DFT results

When the (10-12) surface of Cr2GaC MAX phase [P63/mmc] is calculated with GGA-PBEsol, the surface energy is 2.26 J/m². When the (110) facet of Ca2BiO2(AsO4) [Cmc21, orthorhombic] is calculated with r²SCAN, the surface energy is 0.68 J/m². When a Sr2Sb(100) slab [I4/mmm, tetragonal] is calculated with r2SCAN+rVV10, the surface energy is 0.63 J/m². When an Y4CoCu3(102) slab [Pm, monoclinic] is calculated with r²SCAN, the surface energy is 1.19 J/m². When a Na2N2F(10-14) slab [R-3m, rhombohedral] is calculated with r2SCAN+rVV10, the surface energy is 0.36 J/m². We ran r²SCAN on a HgSiN2(110) slab [Pna21, orthorhombic] and found that its surface energy is 1.25 J/m². We ran r²SCAN on a Hf2Pt3Zn(112) slab [P4mm, tetragonal] and found that its surface energy is 1.86 J/m². We ran r²SCAN on the (110) surface of Hf3ZrN [Cm] and found that its surface energy is 2.16 J/m².